First-principles data

formula & symmetry & system & functional & remark & result \\
\hline
amorphous 2:1:2 indium-gallium-zinc oxide & - & Ga atom (bonded to 4 O; 3.30 Å from the defect) at an O vacancy with one H 2.9 Å away (charge -1; as H on metal; the missing O was bonded to 2 Ga and 1 Zn; the metals nearest to the vacant site are In at 2.1 Å, In at 2.1 Å, Zn at 2.2 Å, Zn at 3.3 Å and Ga at 3.4 Å) & r²SCAN & not checked against measurements; a learned potential made the glass; it may ionize in a larger cell; metals trap two of the electrons, and in HSE06 such forms are almost never as stable as charge +1; includes a lasting rearrangement of the glass; without the cell's charged background, about 0.2 eV higher per unit of positive charge; with the core hole its sign may differ & Ga 1s BE shift (initial state only) vs. mean Ga BE of the defect-free film -0.20 eV; ΔEB(Ga 1s, initial state) with respect to the same site in the defect-free cell 0.08 eV \\
diamond cubic Si & Fd-3m & (Pt(Si) + Bi(Si)) complex, μ_tot(q = +1) = 0 μB, μ_tot(q = 0) = 1 μB & DD-r²SCAN & the spin is unsure & configuration-coordinate difference ΔQ between the q = +1 and q = 0 equilibrium geometries 7.65 amu^½ Å; maximum displacement of any atom between the q = +1 and q = 0 geometries 0.36 angstrom \\
Nb2N & P-31m & Cr migration by the vacancy mechanism, on Nb's site, paired with a vacancy of Nb, rich limits set by the pure elements or spontaneous vacancies, ignoring other compounds & PBEsol on r²SCAN geometries & the same calculation in r2SCAN missed its lab check; diffusion in real samples may be far faster & diffusion activation energy at the equilibrium vacancy concentration under Nb-rich conditions 6.05 eV; diffusion activation energy at the equilibrium vacancy concentration under N-rich conditions 4.44 eV \\
hydroxylated m-ZrO2(001) at a bridging OH coverage of 7.5 nm⁻² & - & O atom (in C5H7O2; bonded to C, and to Zr of the surface) of reacted acetylacetone (enol) (split into C5H7O2 (on Zr) and H (on O)), adsorption density 0.93 nm⁻² & r²SCAN ΔSCF on r²SCAN+rVV10 geometries & not checked against measurements; other products may be lower & core-level shift (CLS) of O 1s with respect to O bound to C in the free acetylacetone molecule -0.95 eV; initial-state part of the O 1s shift (relative to O bonded to C in gaseous Hacac) 0.43 eV; final-state relaxation contribution to the O 1s core-level shift, referenced to O bonded to C in the free Hacac molecule -1.38 eV \\
amorphous In-Ga-O with In:Ga = 1:5 & - & O atom (bonded to 3 Ga at 1.82 to 1.91 Å), sample 7, generated by quenching, no defect introduced & r²SCAN with semicore states & such values missed their lab check; a learned potential made the glass & NQCC C_Q for ¹⁷O 4.73 MHz \\
amorphous HfO2 with 6.7 OH per nm² & - & Zr atom (in Cl3Zr; bonded to 3 Cl, and to 2 O of the surface) of the adsorbed product of the step O-H* + ZrCl4 → O-ZrCl3* + HCl, coverage 0.84 per nm² & r²SCAN ΔSCF on r²SCAN+rVV10 geometries & not checked against measurements; one small patch, and a learned potential made the glass; the product may have lower forms; less sure for a transition metal in a compound & Zr 3d5/2 binding energy shift relative to Zr bonded to 4 Cl in gas-phase ZrCl4 -2.92 eV; Zr 3d5/2 BE shift, initial-state part (reference: Zr bonded to 4 Cl in gas-phase ZrCl4) -2.00 eV; electronic relaxation part of the zirconium 3d5/2 XPS shift, referenced to Zr attached to 4 Cl in ZrCl4 vapour -0.92 eV \\
CH3CH2OH* → CH3CH2O* + H* on Mo(110) precovered with 3.6 PF3/nm² & - & lateral cell area: 1.12 nm² & optB88-vdW//rev-vdW-DF2 & the same calculation in rev-vdW-DF2 missed its lab check on clean surfaces' barriers; any barrier to entering the layer is left out & energy of the activated complex relative to the reactant in the gas phase -1.03 eV \\
HfZrO4 & Pc & (Va(O) + Sc(Hf)) complex, at an O site coordinated by 2 Hf and 2 Zr (mean distance 2.19 Å), magnetic moment 1 μB in charge state 0 and 0 μB in charge state -1, metastable configuration in charge state 0 & r²SCAN & this method missed its lab check & acceptor ionization energy (0/1-) 3.31 eV; charge-state transition level (0/1-) under the CBM 1.16 eV \\